Crystal & Case & Functional & Remark & Distance from the attacked Mg to the leaving O [Å] & Distance from the attacked Mg to the molecule's N [Å] & Distance from the molecule's N to the transferred H [Å] & Distance from the leaving O to the transferred H [Å] \\
\hline
amorphous MgSiO3 network & reaction Mg-O + NH3 → Mg-NH2 + H-O of one molecule with one Mg-O bond, representative site with a 2.19 Å Mg–O bond, target Mg bound to 6 O, leaving O bound to 1 Si and 3 Mg inclined at 90°, 90° and 99° to the bond, post-reaction & r2SCAN+rVV10 & a learned potential made the glass; other bonds change too & 3.54 & 2.08 & 4.88 & 0.98 \\